Task: estimate the HSE06 result for the Be–P complex (Be_C–P_C) in carbon (Fd-3m, no. 227).
Answer: transition level above valence band (+1/0) 1.20 eV, transition level below conduction band (+1/0) 4.10 eV, transition level above valence band (0/-1) 1.76 eV and transition level below conduction band (0/-1) 3.54 eV

Task: estimate the r²SCAN with HSE06 band edges result for an Al substitutional on Mg (Al_Mg) in CdMg4S5 (I-4m2, no. 119) (4e (0, 0, 0.4), under optimal growth conditions for forming this defect).
Answer: formation energy with Fermi level at valence band top (charge +1) -2.32 eV, formation energy with Fermi level at valence band top (charge 0) 1.33 eV and formation energy with Fermi level at valence band top (charge -1) 5.58 eV

Task: estimate the r²SCAN+rVV10 with HSE06 band edges result for Zn on Te's site in ZnTe (F-43m).
Answer: zero phonon line (hole capture at charge -1) 1.28 eV, relaxation energy (hole capture at charge -1) 0.37 eV, emission peak if radiative (hole capture at charge -1) 0.91 eV and emission width at 300 K (hole capture at charge -1) 0.33 eV

Q: What does r2SCAN give for a neutral missing Hf atom (v_Hf) in Hf3Sc5N8 (R-3m, no. 166) (hafnium-rich environment)?
A: The formation energy is 3.79 eV.

Task: estimate the r2SCAN result for the (001) surface of LaY3O6 (C2) (ending in Y over O, from the bulk band edges).
Answer: ionization energy 4.49 eV

Task: estimate the r²SCAN with HSE06 band edges result for N on O's site in MgSO4·H2O (C2/c) (site 8f at 0.2 0.48 0.85, in the growth that favours it most) (remark: further charges may be stable).
Answer: formation energy with Fermi level at valence band top (charge 0) 3.71 eV and formation energy with Fermi level at valence band top (charge -1) 6.29 eV

Task: estimate the r2SCAN result for the (001) surface of MnCoP (Pnma) (ending in Mn over P).
Answer: tensile surface stress averaged over directions 1.4 N/m

Task: estimate the r²SCAN with HSE06 band edges result for a missing Te atom (v_Te) in MgCu2SiTeSe3 (Cm, no. 8) (remark: further charges may be stable).
Answer: unpaired electrons (charge +2) 0.00, unpaired electrons (charge +1) 1 and unpaired electrons (charge 0) 0.00

Q: What does r²SCAN+rVV10 with HSE06 band edges give for In on Cd's site in Cd(CH4N2S)2(SCN)2·2H2O (P-1)?
A: The zero phonon line (hole capture at charge 0) is 2.76 eV, the relaxation energy (hole capture at charge 0) is 0.94 eV, the mean phonon energy (hole capture at charge 0) is 55 meV, the lower bound on the Huang Rhys factor (hole capture at charge 0) is 16.9, the classical barrier to nonradiative capture (hole capture at charge 0) is 0.89 eV and the emission peak if radiative (hole capture at charge 0) is 1.83 eV.

Q: What does r2SCAN give for Fe6Si(0001) (R-3m, no. 166) (terminated by a half layer of Si over Fe)?
A: The work function is 4.58 eV.

Q: What does r2SCAN give for the S–Si complex (S_Ge–Si_Ge) in α-germanium?
A: The lowest energy found relative to the nearest pair (charge +2, 4.01 Å apart) is -0.03 eV, the lowest energy found relative to the nearest pair (charge +2, 4.71 Å apart) is -0.05 eV and the lowest energy found relative to the nearest pair (charge +2, 5.68 Å apart) is -0.05 eV.

Q: What does r²SCAN with HSE06 band edges give for O vacancy in Ag2W2O7 (P-1) (site 2i at 0.17 0.51 0.7) (remark: further charges may be stable)?
A: The zero phonon line (hole capture at charge 0) is 1.80 eV, the relaxation energy (hole capture at charge 0) is 0.66 eV, the mean phonon energy (hole capture at charge 0) is 46 meV, the lower bound on the Huang Rhys factor (hole capture at charge 0) is 14.5, the classical barrier to nonradiative capture (hole capture at charge 0) is 0.49 eV and the emission peak if radiative (hole capture at charge 0) is 1.14 eV.

Q: What does r2SCAN give for CaZrAs2O8(100) (I-4m2, no. 119) (terminated by O over O and CaZrAs2O4, from the bulk band edges)?
A: The ionization energy is 8.18 eV.

Task: estimate the r2SCAN result for a random alloy of Al0.75Mo0.25N (P63mc).
Answer: volume 11.1 Å³ per atom

Q: What does r²SCAN+rVV10 with HSE06 band edges give for N on Te's site in Ag2SnTe2Se (Cmc21) (in the growth that favours it most)?
A: The formation energy with Fermi level at valence band top (charge 0) is 3.81 eV and the formation energy with Fermi level at valence band top (charge -1) is 3.90 eV.

Task: estimate the r²SCAN with HSE06 band edges result for Li on Be's site in Cd4BeS5 (I-4).
Answer: transition level above valence band (+1/-1) 0.36 eV and transition level below conduction band (+1/-1) 2.24 eV

Q: What does r2SCAN give for Cr4MnCuSe8(311) (F-43m, no. 216) (terminated by Se (out of 3 Se) over Se, Mn, 2 Cr (out of 3 Cr) and Cu)?
A: The work function is 5.62 eV.

Q: What does r²SCAN+rVV10 with HSE06 band edges give for Sn on In's site in InAlSb2 (I-42d) (remark: further charges may be stable)?
A: The unpaired electrons (charge +1) is 0.00 and the unpaired electrons (charge 0) is 1.

Q: What does HSE06 give for a Eu substitutional on Mg (Eu_Mg) in Ga2MgSe2S2 (R-3m, no. 166)?
A: The transition level above valence band (+1/0) is 1.48 eV and the transition level below conduction band (+1/0) is 0.90 eV.

Task: estimate the DD-RSH-CAM result for F vacancy in Na5Pr4Si4O16F (I-4) (remark: 4f levels left out).
Answer: transition level above valence band (+1/0) 6.30 eV, transition level below conduction band (+1/0) 2.04 eV, transition level above valence band (0/-1) 7.11 eV and transition level below conduction band (0/-1) 1.23 eV

Q: What does r²SCAN with HSE06 band edges give for K on Ba's site in Ba2InGaO5 (Imma) (remark: further charges may be stable)?
A: The zero phonon line (electron capture at charge 0) is 2.59 eV, the relaxation energy (electron capture at charge 0) is 0.82 eV, the mean phonon energy (electron capture at charge 0) is 43 meV, the lower bound on the Huang Rhys factor (electron capture at charge 0) is 19.0, the classical barrier to nonradiative capture (electron capture at charge 0) is 0.94 eV and the emission peak if radiative (electron capture at charge 0) is 1.76 eV.

Q: What does r²SCAN+rVV10 with HSE06 band edges give for a H interstitial (H_i) in In2Te2Se (Cc, no. 9) (growth conditions giving the lowest defect formation energy)?
A: The formation energy with Fermi level in mid gap is 1.04 eV.

Q: What does r²SCAN with HSE06 band edges give for C on N's site in β-Si3N4 (P63/m) (site 2c at 1/3 2/3 0.25, in the growth that favours it most)?
A: The formation energy with Fermi level at valence band top (charge +1) is 0.84 eV, the formation energy with Fermi level at valence band top (charge 0) is 1.78 eV and the formation energy with Fermi level at valence band top (charge -1) is 4.42 eV.

Task: estimate the r²SCAN with HSE06 band edges result for a Sr substitutional on Cs (Sr_Cs) in Dion–Jacobson layered perovskite Ta3Ba2CsO10 (growth conditions giving the lowest defect formation energy).
Answer: formation energy with Fermi level at valence band top (charge +1) -2.63 eV and formation energy with Fermi level at valence band top (charge 0) 0.74 eV

Q: What does r²SCAN with HSE06 band edges give for a missing Ag atom (v_Ag) in kesterite ZnAg2GeS4 (I-4, no. 82) (growth environment most conducive to this defect, lattice site 2c (0, 0.5, 0.25))?
A: The formation energy with Fermi level in mid gap is 0.15 eV.

Q: What does r²SCAN+rVV10 give for Bi2Mg2Ba(103) (I4/mmm, no. 139) (terminated by Mg over Bi)?
A: The surface energy is 0.50 J/m².

Task: estimate the r2SCAN result for Zn23Y6(100) (Fm-3m, no. 225) (terminated by Y4Zn3 over 4 Zn and, on the other side, terminated by 4 Zn over 4 Zn and Y).
Answer: mean surface energy 1.29 J/m² and mean tensile surface stress averaged over directions 1.5 N/m

Task: estimate the r2SCAN result for CuCeSb2(100) (P4/nmm, no. 129) (terminated by CuCeSb2 over CuCeSb2).
Answer: moment within spheres of topmost atoms (Ce) 1.02 μB

Q: What does HSE06 give for ZnCd2O3(110) (Imm2, no. 44) (terminated by a half layer of Cd over O, from the bulk band edges)?
A: The ionization energy is 5.83 eV.

Q: What does r²SCAN with HSE06 band edges give for a missing O atom (v_O) in SnIn2O5 (Cmcm, no. 63) (8f site at (0, 0.05, 0.12), most favorable growth conditions for the defect)?
A: The formation energy with Fermi level in mid gap is -0.73 eV.

Task: estimate the r2SCAN result for HgAg2GeS4(101) (I-42m, no. 121) (terminated by a half layer of Hg over S, from the bulk band edges).
Answer: ionization energy 5.56 eV

Task: estimate the r2SCAN result for a self-localized electron in BiBa2SbO6 (R-3, no. 148) (remark: no self-trapped carrier was found).
Answer: trapping energy 0.00 eV